{"formula": "AlZnRhIr", "sg": "P4_222, tetragonal", "xc": "rev-vdW-DF2", "remark": "doubtful: it includes the strain energy of another functional's geometry", "energy relative to the ordered F-43m structure [meV atom⁻¹]": 2.178}
{"formula": "GeSi5", "sg": "P2/c, monoclinic", "xc": "r2SCAN meta-GGA", "remark": "doubtful", "me* [m_0]": 0.29}